Within r2SCAN meta-GGA, a Σ5(310) grain boundary in Cu with O in hole 1 is found to have a GB excess volume of 0.710 Å and a GB resistance-area product (RA) of 0.947 fΩ m².
the Cu Σ5(310) GB with S substituted at its small-volume site and a vacancy at its large-volume site was studied in r2SCAN meta-GGA, where its GB excess volume equals 1.48 Å and its GB resistance-area product (RA) equals 1.126 fΩ m².
Within r2SCAN meta-GGA, a Σ5(310) grain boundary in Mo with N at interstitial site 1 and substitutional S at both the loose and tight sites (3-fold supercell) is found to have a GB excess volume of 1.08 Å and a GB resistance-area product (RA) of 1.223 fΩ m².
Within r2SCAN meta-GGA, a Σ7(123) Mo GB whose interstitial site 1 is occupied by Cl is found to have a GB excess volume of 0.964 Å and a GB resistance-area product (RA) of 1.084 fΩ m².
a (11-22) ruthenium grain boundary decorated with sulfur in interstice 1 and oxygen in interstice 3 was studied in r2SCAN meta-GGA, where its GB excess volume equals 1.04 Å and its GB resistance-area product (RA) equals 0.896 fΩ m².
the Mo Σ17(530) GB with O substituted for Mo at the loose site was studied in r2SCAN meta-GGA, where its GB excess volume equals 0.592 Å and its GB resistance-area product (RA) equals 1.028 fΩ m².
a Ru (10-13) grain boundary with O at interstitial site 1 and substitutional N at the tight site was studied in r2SCAN meta-GGA, where its GB excess volume equals 0.805 Å and its GB resistance-area product (RA) equals 0.671 fΩ m².
Within r2SCAN meta-GGA, a Σ17(410) grain boundary in Mo with C in hole 1 and S for its tight atom is found to have a GB excess volume of 0.579 Å and a GB resistance-area product (RA) of 1.031 fΩ m².
Within r2SCAN meta-GGA, Mo Σ13(134) GB + O_i (site 1) + C_i (site 3) is found to have a GB excess volume of 0.520 Å and a GB resistance-area product (RA) of 1.170 fΩ m².
a vacancy-containing Ru (11-24) grain boundary (large-volume Ru site vacant) was studied in r2SCAN meta-GGA, where its GB excess volume equals 0.677 Å and its GB resistance-area product (RA) equals 0.66 fΩ m².
Within r2SCAN meta-GGA, a Σ17(410) grain boundary in Cu with C in hole 1 and O in hole 3 and C for its roomy atom is found to have a GB excess volume of 1.17 Å and a GB resistance-area product (RA) of 1.002 fΩ m².
Within r2SCAN meta-GGA, the Cu Σ27(115) GB with C segregated to interstitial position 2 is found to have a GB excess volume of 0.531 Å and a GB resistance-area product (RA) of 0.702 fΩ m².
Within r2SCAN meta-GGA, the Cl-doped Ir Σ19(331) grain boundary (large-volume substitutional site) is found to have a GB excess volume of 1.38 Å and a GB resistance-area product (RA) of 0.754 fΩ m².
a Σ13(320) grain boundary in iridium with carbon segregated to interstitial site 1 was studied in r2SCAN meta-GGA, where its GB excess volume equals 0.451 Å and its GB resistance-area product (RA) equals 0.437 fΩ m².
the fluorine-substituted Σ5(210) grain boundary in rhodium (roomy site) was studied in r2SCAN meta-GGA, where its GB excess volume equals 0.888 Å and its GB resistance-area product (RA) equals 0.594 fΩ m².
the Σ3(112) tungsten grain boundary containing hydrogen in interstice 1 and nitrogen in interstice 3 was studied in r2SCAN meta-GGA, where its GB excess volume equals 0.634 Å and its GB resistance-area product (RA) equals 1.879 fΩ m².